DFT results

NbMo4 intermetallic (I4/m), Ta on the Nb site (Ta(Nb)), site fraction 1/5 / PBEsol / density of electronic states g(E) within roughly 0.4 eV on either side of the Fermi level: 0.543 states/eV per atom
Y2Ir4RhB4 (Fmmm), C substituting for B, 25% C / r²SCAN-L (remark: doubtful: the average over energy may be far from the value at the Fermi level itself, and can even change the other way) / density of electronic states g(E) within roughly 0.4 eV on either side of the Fermi level: 0.334 states/eV per atom
Ta6VFe (I4/mmm) / r²SCAN+rVV10 / density of electronic states g(E) within roughly 0.4 eV on either side of the Fermi level: 0.980 states/eV per atom
Y6RuIn2 intermetallic (P31m), Cd on the In site (Cd(In)), site fraction 1/6 / PBEsol / density of electronic states g(E) within roughly 0.4 eV on either side of the Fermi level: 1.229 states/eV per atom